Simulation summary

Q: What does LAK on r²SCAN geometries give for a Zn atom (bonded to 4 O; to 5 O without the defect; 2.58 Å from the defect) at interstitial H (charge -1; as a hydroxyl; nearest metals Zn at 2.6 Å, Ga at 2.7 Å, In at 2.7 Å, Zn at 2.8 Å and Ga at 2.8 Å) in amorphous InGaZnO4 (remark: such values missed their lab check; a learned potential made the glass; metals trap two of the electrons, and in HSE06 such forms are almost never as stable as charge +1)?
A: The ⁶⁷Zn quadrupole coupling C_Q (eQV_zz/h) is 23.3 MHz.

Q: What does HSE06 on r²SCAN geometries give for a Zn atom (bonded to 4 O; 3.80 Å from the defect) at interstitial H (charge -1; as H on metal; nearest metals Zn at 1.7 Å, Zn at 1.8 Å, In at 2.6 Å, In at 2.9 Å and Ga at 3.0 Å) in amorphous In-Ga-Zn oxide (In:Ga:Zn = 5:1:6) (remark: such values missed their lab check; a learned potential made the glass; usually not the lowest form at this charge)?
A: The ⁶⁷Zn quadrupole coupling C_Q (eQV_zz/h) is 18.6 MHz.

Q: What does r²SCAN give for a Zn atom (bonded to 4 O; to 3 O without the defect; 2.80 Å from the defect) at interstitial H (charge -1; as a hydroxyl; nearest metals Zn at 2.4 Å, Zn at 2.5 Å, In at 2.7 Å, Zn at 2.8 Å and Zn at 3.3 Å) in amorphous In-Ga-Zn oxide (In:Ga:Zn = 1:1:2) (remark: such values missed their lab check; a learned potential made the glass; metals trap two of the electrons, and in HSE06 such forms are almost never as stable as charge +1; includes a lasting rearrangement of the glass)?
A: The ⁶⁷Zn quadrupole coupling C_Q (eQV_zz/h) is 26.4 MHz and the quadrupolar asymmetry parameter η$_Q$ is 0.67.

Q: What does LAK on r²SCAN geometries give for a Zn atom (bonded to 4 O; 2.57 Å from the defect) at interstitial H (charge +1; as a hydroxyl; nearest metals Zn at 2.4 Å, Zn at 2.6 Å, Zn at 2.6 Å, In at 2.7 Å and Zn at 2.8 Å) in amorphous In-Zn oxide (In:Zn = 1:2) (remark: such values missed their lab check; a learned potential made the glass)?
A: The ⁶⁷Zn quadrupole coupling C_Q (eQV_zz/h) is -15.8 MHz.

Q: What does HSE06 on r²SCAN geometries give for a Zn atom (bonded to 4 O at 1.99 to 2.09 Å) in non-crystalline In–Ga–Zn oxide with [In]:[Ga]:[Zn] = 4:2:3 (defect-free, quenched sample 2) (remark: such values missed their lab check; a learned potential made the glass)?
A: The ⁶⁷Zn quadrupole coupling C_Q (eQV_zz/h) is 21.4 MHz.

Task: estimate the HSE06 on r²SCAN geometries result for a Zn atom (bonded to 5 O; 3.90 Å from the defect) at an O vacancy holding one H (charge -1; as H on metal; the missing O was bonded to 2 In and 1 Zn; nearest metals In at 1.6 Å, In at 2.1 Å, In at 2.2 Å, Zn at 2.6 Å and Zn at 3.1 Å) in amorphous In-Ga-Zn oxide (In:Ga:Zn = 3:1:1) (remark: such values missed their lab check; a learned potential made the glass; it may ionize in a larger cell; metals trap two of the electrons, and in HSE06 such forms are almost never as stable as charge +1).
Answer: ⁶⁷Zn quadrupole coupling C_Q (eQV_zz/h) 24.5 MHz

Q: What does HSE06 on r²SCAN geometries give for a Zn atom (bonded to 4 O; 2.43 Å from the defect) at an O vacancy holding one H (charge -1; as H on metal; the missing O was bonded to 2 In and 2 Zn; nearest metals Zn at 1.8 Å, In at 2.0 Å, In at 2.3 Å, Zn at 2.4 Å and Zn at 3.3 Å) in amorphous In-Zn oxide (In:Zn = 1:3) (remark: such values missed their lab check; a learned potential made the glass; it may ionize in a larger cell; metals trap two of the electrons, and in HSE06 such forms are almost never as stable as charge +1)?
A: The ⁶⁷Zn quadrupole coupling C_Q (eQV_zz/h) is 27.7 MHz.

Task: estimate the HSE06 on r²SCAN geometries result for a Zn atom (bonded to 4 O at 1.92 to 2.12 Å) in non-crystalline In–Ga–Zn oxide with [In]:[Ga]:[Zn] = 3:1:2 (defect-free, quenched sample 7) (remark: such values missed their lab check; a learned potential made the glass).
Answer: ⁶⁷Zn quadrupole coupling C_Q (eQV_zz/h) -28.7 MHz

Task: estimate the LAK on r²SCAN geometries result for a Zn atom (bonded to 4 O; 3.50 Å from the defect) at an O vacancy holding one H (charge -1; as H on metal; the missing O was bonded to 1 In, 1 Ga and 1 Zn; nearest metals Ga at 2.1 Å, Zn at 2.3 Å, Zn at 3.1 Å, In at 3.4 Å and Zn at 3.5 Å) in non-crystalline In–Ga–Zn oxide with [In]:[Ga]:[Zn] = 1:3:6 (remark: such values missed their lab check; a learned potential made the glass; it may ionize in a larger cell; metals trap two of the electrons, and in HSE06 such forms are almost never as stable as charge +1).
Answer: ⁶⁷Zn quadrupole coupling C_Q (eQV_zz/h) 21.1 MHz

Q: What does HSE06 on r²SCAN geometries give for a Zn atom (bonded to 4 O at 1.93 to 2.18 Å) in amorphous oxide of Ga and Zn in the atomic ratio 1:2 (defect-free, quenched sample 2) (remark: such values missed their lab check; a learned potential made the glass)?
A: The ⁶⁷Zn quadrupole coupling C_Q (eQV_zz/h) is 25.5 MHz.

Task: estimate the LAK on r²SCAN geometries result for a Zn atom (bonded to 4 O; 2.15 Å from the defect) at an O vacancy holding one H (charge -1; as H on metal; the missing O was bonded to 1 Ga and 2 Zn; nearest metals Zn at 1.6 Å, Ga at 1.6 Å, Zn at 2.2 Å, Zn at 2.6 Å and In at 3.3 Å) in non-crystalline In–Ga–Zn oxide with [In]:[Ga]:[Zn] = 2:1:1 (remark: such values missed their lab check; a learned potential made the glass; the structure isn't a minimum in HSE06; it may ionize in a larger cell; metals trap two of the electrons, and in HSE06 such forms are almost never as stable as charge +1).
Answer: ⁶⁷Zn quadrupole coupling C_Q (eQV_zz/h) -27.8 MHz

Q: What does HSE06 on r²SCAN geometries give for a Zn atom (with a share of the trapped electrons; neighbours O at 1.92 and 1.93 Å; nearest metal Zn at 2.44 Å; 4.16 Å from the defect) at interstitial H (charge -1; as a hydroxyl; nearest metals Ga at 2.4 Å, Zn at 2.4 Å, Zn at 2.7 Å, Zn at 3.1 Å and Zn at 3.2 Å) in amorphous oxide of Ga and Zn in the atomic ratio 1:1 (remark: such values missed their lab check; a learned potential made the glass; metals trap two of the electrons, and in HSE06 such forms are almost never as stable as charge +1; includes a lasting rearrangement of the glass)?
A: The ⁶⁷Zn quadrupole coupling C_Q (eQV_zz/h) is 40.9 MHz and the quadrupolar asymmetry parameter η$_Q$ is 0.10.